Calculated properties

Compound & Symmetry & System & Theory & Result \\
\hline
monoclinic TaBiS$_{4}$ & Cm, no. 8 & nanosheet, 3 layers & PBE+D3(BJ) & mean distance to the nearest neighbour 2.494 Å; height between the outermost atoms 15.07 Å \\
monoclinic MoW$_{2}$Nb$_{2}$ & C2/m, no. 12 & (100)-oriented surface, 19.4 Å film & DFT-LDA & mean distance to the nearest neighbour 2.643 Å; distance between the film's outermost nuclei 17.75 Å; shortest distance between two atoms 2.522 Å \\
orthorhombic Al$_{3}$Zn$_{2}$ & Immm, no. 71 & (001)-oriented surface, 21.2 Å film & DFT (PBEsol) & mean distance to the nearest neighbour 2.765 Å; distance between the film's outermost nuclei 19.62 Å; shortest distance between two atoms 2.736 Å \\
tetragonal ordered Ge$_{0.5}$Si$_{0.5}$O$_{2}$ & P$\bar{4}$2$_{1}$m, no. 113 & (100)-oriented surface, 4.3 Å film & DFT (PBEsol) & mean distance to the nearest neighbour 1.743 Å; distance between the film's outermost nuclei 4.025 Å; shortest distance between two atoms 1.705 Å \\
ordered Mg$_{0.75}$Cd$_{0.25}$I$_{2}$ & - & nanosheet & DFT (PBE) & mean distance to the nearest neighbour 2.961 Å; height between the outermost atoms 3.384 Å; lattice constant a 8.478 Å; mean distance from Cd to its 6 nearest neighbours 3.019 Å; mean distance from Mg to its 6 nearest neighbours 2.957 Å \\
orthorhombic Pb$_{3}$Se$_{2}$Te & Immm, no. 71 & (100)-oriented surface, 6.7 Å film & DFT (PBE) & mean distance to the nearest neighbour 3.031 Å; distance between the film's outermost nuclei 4.604 Å; shortest distance between two atoms 2.979 Å \\
CaAgCoAs2 & I-4m2 & (100) surface, 6.2 Å film & DFT (PBEsol) & mean distance to the nearest neighbour 2.496 Å; distance between the film's outermost nuclei 5.114 Å; shortest distance between two atoms 2.271 Å \\
rhombohedral ordered In$_{0.4}$Ga$_{0.2}$Al$_{0.4}$As & R3m, no. 160 & (11$\bar{2}$0)-oriented surface, 8.3 Å film & DFT (PBEsol) & mean distance to the nearest neighbour 2.479 Å; distance between the film's outermost nuclei 7.093 Å; shortest distance between two atoms 2.427 Å \\
trigonal Al$_{2}$BAs$_{3}$ & P3m1, no. 156 & (11$\bar{2}$0)-oriented surface, 5.7 Å film & DFT (PBEsol) & mean distance to the nearest neighbour 2.212 Å; distance between the film's outermost nuclei 4.620 Å; shortest distance between two atoms 1.801 Å \\
rhombohedral BiSnSbTe$_{4}$ & R3m, no. 160 & nanosheet, 2 layers & rev-vdW-DF2 & mean distance to the nearest neighbour 3.095 Å; height between the outermost atoms 25.17 Å; mean spacing of the layers 13.97 Å \\
CuS2 & Pnnm & (100) surface, 9.4 Å film & DFT (PBE) & mean distance to the nearest neighbour 2.154 Å; distance between the film's outermost nuclei 8.692 Å; shortest distance between two atoms 2.045 Å \\
rhombohedral BiI3 & R-3 & sheet, 4 layers & PBE+D3(BJ) & mean distance to the nearest neighbour 3.091 Å; height between the outermost atoms 24.31 Å; mean spacing of the layers 6.890 Å \\